Calculated properties

At the DD-PBE0 on HSE06 geometries level, Ga on As's site next to interstitial H in zinc-blende GaAs in F-43m (charge 0, spin 1/2, about Cs symmetry, nucleus: As with 4 Ga at 2.43 to 2.46 Å, 3.87 Å from the atom with the most spin) (remark: the isotropic part lacks core polarization) shows an isotropic ⁷⁵As hyperfine coupling a of 33.0 MHz and an axial ⁷⁵As hyperfine coupling b (A∥ = a + 2b) of 22.3 MHz.